DFT results

At the GGA-PBEsol level, GeN4Si2(0 1 0) surface [P21/m] (slab thickness = 7.5 Å) (remark: doubtful: it includes the strain energy of another functional's geometry) shows a surface energy γ of 2.6 J/m^2.
According to SCC-DFTB (tight binding), 4H-silver(10-10) surface [P63/mmc] (slab thickness = 10.2 Å) has a surface energy γ of 1.1 J/m^2. In the lab, Ag (Fm-3m) shows a mean surface energy of 1.14 J/m² (crystal-vapour).
At the GGA-PBE level, MoSi2-type Al2Fe(1 0 0) surface (slab thickness = 5.9 Å) (remark: doubtful) shows a surface energy γ of 2.5 J/m^2.
According to PET-OMat-S (machine-learned potential), the (100) surface of Pt2Ni3 [C2/m] (7.5 Å film) has a surface energy γ of 2.4 J/m^2.
At the GGA-PBEsol level, fcc ruthenium(1 1 1) surface (slab thickness = 4.3 Å) shows a surface energy γ of 2.6 J/m^2.
At the PBE+D3(BJ) level, the (010) surface of SnGeO4 [P21212] (7.7 Å film) (remark: doubtful: it includes the strain energy of another functional's geometry) shows a surface energy γ of 1.7 J/m^2.
At the MACE-MPA-0+D3(BJ) (machine-learned potential) level, the (11-20) surface of Al2CS [P3m1] (5.2 Å film) shows a surface energy γ of 1.5 J/m^2.
At the GGA-PBE level, alpha-sodium metavanadate(0 0 1) surface [C2/c] (slab thickness = 5.6 Å) shows a surface energy γ of 0.3 J/m^2.
According to PET-OMAD-S (machine-learned potential), the (100) surface of theta-Al2O3 [C2/m] (22.9 Å film) has a surface energy γ of 0.7 J/m^2. Experimentally, Al2O3 (phase not stated) has a mean surface energy of 0.905 J/m² (face).
According to GGA-PBEsol, the (001) surface of MgCuAl2 [Cmcm] (10.6 Å film) has a surface energy γ of 1.6 J/m^2.
According to SCAN, B2NP(11-20) surface [P3m1] (slab thickness = 8.6 Å) (remark: doubtful: it includes the strain energy of another functional's geometry) has a surface energy γ of -0.1 J/m^2.
At the GGA-PBE level, ordered Cd0.5Hg0.5S(11-20) surface [P3m1] (slab thickness = 4.2 Å) shows a surface energy γ of 0.2 J/m^2.
At the GGA-PBEsol level, FeSi-type ruthenium monosilicide(0 0 1) surface (slab thickness = 4.7 Å) shows a surface energy γ of 2.3 J/m^2.
At the GGA-PBEsol level, molybdenum diphosphide(0 1 0) surface [Cmc21] (slab thickness = 22.3 Å) shows a surface energy γ of 1.6 J/m^2.
According to GGA-PBEsol, rock salt indium phosphide(0 0 1) surface (slab thickness = 8.2 Å) has a surface energy γ of 0.5 J/m^2. In the lab, InP (F-43m) shows a surface energy of 0.86 J/m² ((110) face, fracture surface energy).
According to GGA-PBEsol, Al4Co3Ru(1 1 0) surface [P4/mmm] (slab thickness = 4.1 Å) has a surface energy γ of 2.6 J/m^2.
According to GGA-PBEsol, CCrHf2N2(11-20) surface [P3m1] (slab thickness = 7.9 Å) has a surface energy γ of 3.1 J/m^2.
According to GGA-PBEsol, La3PTe2(1 1 0) surface [I4/mmm] (slab thickness = 12.7 Å) has a surface energy γ of 0.5 J/m^2.
According to GGA-PBEsol, zirconium silicon sulfide(1 0 0) surface [P4/nmm] (slab thickness = 12.4 Å) (remark: doubtful: it includes the strain energy of another functional's geometry) has a surface energy γ of 1.8 J/m^2.
According to rev-vdW-DF2, Cd3S2Se(11-20) surface [P3m1] (slab thickness = 4.3 Å) (remark: doubtful: it includes the strain energy of another functional's geometry) has a surface energy γ of 0.4 J/m^2.
At the LDA level, CHfMoN(11-20) surface [P3m1] (slab thickness = 5.9 Å) (remark: doubtful: it includes the strain energy of another functional's geometry) shows a surface energy γ of 3.2 J/m^2.
At the LDA level, the (11-20) surface of CdHgSSe [R3m] (4.2 Å film) shows a surface energy γ of 0.4 J/m^2.
According to PET-MAD-S 1.6 (machine-learned potential), AlGaNP(11-20) surface [R3m] (slab thickness = 5.3 Å) has a surface energy γ of 0.8 J/m^2.
According to GGA-PBEsol, ordered Mg0.5Zn0.5O(11-20) surface [P3m1] (slab thickness = 8.2 Å) (remark: doubtful: it includes the strain energy of another functional's geometry) has a surface energy γ of 1.4 J/m^2.
At the PBEsol+D3 level, AlAsGa2P2(11-20) surface [P3m1] (slab thickness = 5.9 Å) (remark: doubtful: it includes the strain energy of another functional's geometry) shows a surface energy γ of 1.1 J/m^2.
At the LDA level, the (11-20) surface of SnCdTe2 [R-3m] (8.7 Å film) shows a surface energy γ of 0.4 J/m^2.
According to MACE-MPA-0 (machine-learned potential), the (110) surface of B2 NiMn [Pm-3m] (6.1 Å film) has a surface energy γ of 1.7 J/m^2.
According to GGA-PBEsol, CoCuSi2(0 1 0) surface [Pmn21] (slab thickness = 5.2 Å) has a surface energy γ of 2.1 J/m^2.
According to GGA-PBE, sodium thallide(1 1 0) surface [Pm-3m] (slab thickness = 13.6 Å) has a surface energy γ of 0.3 J/m^2.
According to PET-OMat-S (machine-learned potential), the (100) surface of HfTiGe2Si2 [C2] (6.5 Å film) has a surface energy γ of 1.5 J/m^2.
At the BLYP level, AgW3(1 1 1) surface [Pm-3m] (slab thickness = 4.6 Å) (remark: doubtful: it includes the strain energy of another functional's geometry) shows a surface energy γ of 1.7 J/m^2.
According to GGA-PBEsol, the (11-20) surface of In3NP2 [P3m1] (5.9 Å film) has a surface energy γ of 0.7 J/m^2.